Crystal & Symmetry & System & Theory & Remark & Result \\
\hline
InAl₃P₄ & P-43m, No. 215 & La_In defect, ordered alloy & r²SCAN & - & distance from the La atom to its nearest neighbour, P (charge +1) 2.76 Å; displacement of the La atom from the lattice site (charge +1) 0.36 Å; distance from the La atom to its nearest neighbour, P (charge 0) 2.78 Å; displacement of the La atom from the lattice site (charge 0) 0.05 Å \\
alpha-Al2O3 & R-3c & Hg on Al's site, net spin 1 μB at charge 0 and 0 μB at charge -1 & HISS & - & mass-weighted displacement ΔQ between the charge states (0/-1) 4.32 amu^½ Å; largest displacement of an atom between the charge states (0/-1) 0.28 Å \\
monoclinic ZrO₂ & - & N_O-Al_Zr associate, charge +2, at a 3-fold site of O, C1 symmetry, atom: the defect's N, with 2 O, 1 Al and 1 Zr as neighbours & r²SCAN & - & single-atom (Einstein) wavenumber (stiffest axis, with all other atoms held) 809 cm-1; single-atom (Einstein) wavenumber (middle axis, with all other atoms held) 603 cm-1; single-atom (Einstein) wavenumber (softest axis, with all other atoms held) 543 cm-1 \\
bare ruthenium (0001) substrate & - & band of the C-H stretch of CH3 bonded to N (the 5th highest in wavenumber of 7 such; 2 modes per cell) at the reacting site after the step Ta(NMe2)5 → Ta(NMe2)4* + NMe2*, cell area 1.0 nm² & GGA-PBEsol & another conformer than in r2SCAN+rVV10; the product may have lower forms & mean length of the stretching bonds 1.119 Å \\
Pt_6 cluster on 1L-MoSe₂ & - & lowest-energy geometry found, no chemical reaction with the support & rev-vdW-DF2 & the same calculation in r2SCAN+rVV10 missed its lab check & binding energy per atom against isolated adatoms (positive if bound) 1.04 eV; energy per atom relative to the bulk metal 1.92 eV; energy to split into adsorbed clusters of 4 and 2 atoms 2.54 eV; energy to split into adsorbed clusters of 3 and 3 atoms 2.76 eV \\
initially bare Nb(110), after adsorbing 13.0 O per nm² & - & 0.92 nm² cell & r²SCAN+rVV10 & - & mean Bader charge before the modification (surface Nb bonded to 1 O of the added atoms) 0.05 e; mean Bader charge after the modification (surface Nb bonded to 1 O of the added atoms) 0.23 e; mean length of the intact back bonds to Nb before the modification (surface Nb bonded to 1 O of the added atoms) 2.844 Å; mean length of the intact back bonds to Nb after the modification (surface Nb bonded to 1 O of the added atoms) 2.918 Å \\
hexagonal La₂O₃ & - & Sb_La defect, charge +1, spin 1/2, about C3v symmetry, nucleus: La with 7 O at 2.40 to 2.75 Å, 5.65 Å from the atom with the most spin, mean of 3 alike & r²SCAN on HSE06 geometries & this charge is never the stable one & net spin on the atom (in its Voronoi cell) 0.002 electrons \\
bare InAs(110) & - & Si atom (in SiH3; bonded to 3 H, and to As of the surface) of the adsorbed product of the step SiH3(NiPr2) → SiH3* + NiPr2*, coverage 0.64 per nm² & r²SCAN ΔSCF on r²SCAN+rVV10 geometries & not checked against measurements; the product may have lower forms & core-level Si 2p3/2 binding-energy shift (relative to Si bonded to 3 H and N in gaseous SiH3(NiPr2)) -1.15 eV; initial-state part of the Si 2p3/2 shift (relative to Si bonded to 3 H and N in gaseous SiH3(NiPr2)) 1.05 eV; final-state (screening) part of the Si 2p3/2 shift (relative to Si bonded to 3 H and N in gaseous SiH3(NiPr2)) -2.20 eV \\
bare Co(0001) slab & - & surface Co atom (bonded to 9 Co, and to Ga of the adsorbate; 0.2 Å above the adsorbate-free surface's top heavy atom; one of 3 alike) beside intact adsorbed GaEt3, surface concentration Γ = 1.19 nm⁻² & r²SCAN+rVV10 & at best metastable, as a reacted form is lower & shortest bond length Co-Co 2.46 Å; longest bond length Co-Co 2.54 Å; bond length Co-Ga (to the adsorbate) 2.56 Å \\
amorphous Ga-Zn oxide (Ga:Zn = 5:1) & - & O atom (neighbours Ga at 1.84 Å (which has 4 O), Zn at 2.04 Å (3 O), Zn at 2.06 Å (4 O), Zn at 2.10 Å (5 O); 2.65 Å from the defect) at an O vacancy (charge 0; the missing O was bonded to 1 Ga and 2 Zn; nearest metals Ga at 1.5 Å, Zn at 1.6 Å, Zn at 2.5 Å, Ga at 3.2 Å and Ga at 3.5 Å), 1 eV broadening, energy scale calibrated to ZnO's measured peak & r²SCAN with a full core hole & such values missed their lab check; a learned potential made the glass & onset of the O K-edge absorption (where the cross-section reaches 0.25 Mb) 532.22 eV; centroid of the O K-edge absorption (over 528 to 548 eV) 538.48 eV; peak energy of the O K-edge absorption (1st of 5 peaks) 533.7 eV; peak energy of the O K-edge absorption (2nd of 5 peaks) 535.3 eV; peak energy of the O K-edge absorption (3rd of 5 peaks) 538.1 eV; peak energy of the O K-edge absorption (4th of 5 peaks) 541.3 eV \\
C diffusion along the coincidence interface of Ru(0001) with N-terminated wurtzite AlN(000-1) & - & lattices matched 4:3 by surface cells, in-plane rotation 30°, AlN lattice strained to fit by 0.5% and 0.5% & GGA-PBEsol & the same calculation in r2SCAN missed its lab check; an idealized interface & segregation energy from its most stable site in bulk Ru (negative if bound) -0.60 eV \\
α-cristobalite SiO2(101) with 4.9 single silanols per nm² & - & etch step (*CH2)Si(CH3)3 + HF(g) + H2O(g) → *CH3 + H2O(g) + SiF(CH3)3(g) (HF breaking the last Si-C back bond, with H2O as the proton's relay), 1.63 nm² cell & r²SCAN+rVV10 & not checked against measurements & co-adsorption energy of both molecules before reaction (negative if bound) -1.46 eV; reaction energy (from the separated reactants to the separated products) -1.37 eV; reaction energy (from the separated reactants to the adsorbed products, before desorption) -2.20 eV; desorption energy of both gaseous products 0.83 eV \\
amorphous In-Ga-Zn oxide (In:Ga:Zn = 2:1:3) & - & Zn atom (bonded to 5 O; 3.41 Å from the defect) at an O vacancy (charge 0; the missing O was bonded to 1 In, 1 Ga and 2 Zn; nearest metals Zn at 1.6 Å, Zn at 1.6 Å, In at 2.0 Å, Ga at 2.3 Å and Zn at 3.3 Å) & LAK on r²SCAN geometries & such values missed their lab check; a learned potential made the glass & quadrupole coupling C_Q of ⁶⁷Zn -20.8 MHz \\
wurtzite AlN & - & Zn_Al-Ga_Al associate, charge +1, spin 1, about Cs symmetry, nucleus: Ga with 4 N at 1.92 to 1.98 Å, part of the defect, 4.93 Å from the atom with the most spin & PBEsol on HSE06 geometries & the isotropic part lacks core polarization & isotropic ⁶⁹Ga hyperfine coupling a -29.9 MHz; axial ⁶⁹Ga hyperfine coupling b (A∥ = a + 2b) 1.51 MHz \\
h-BN monolayer & - & reaction H2O → OH* + H* (dissociative adsorption), 1.35 nm² supercell & HSE06-D3(BJ)//r²SCAN+rVV10 & not checked against measurements & adsorption energy before reaction (negative if bound) -0.13 eV; reaction energy (from the separated reactants to the product) 1.15 eV \\
reaction of GeH₄ with Si₂Cl₆ to form GeH₃SiCl₃ and SiHCl₃ in the gas phase & - & - & PW6B95-D3(BJ)//ωB97X-D3(BJ) & not checked against measurements & reaction enthalpy at 298 K -16.0 kJ/mol \\